Simulation summary

compound	symmetry	case	functional	remark	result
MgScPt	Pnma	(001) surface, 4.1 Å film	r²SCAN+SOC	-	work function 2.87 eV
In5Ag (110) surface	P4/mmm, No. 123	d_slab = 9.2 Å	HSE06	doubtful	density of states within about 0.2 eV of the Fermi level 0.376 states/eV per atom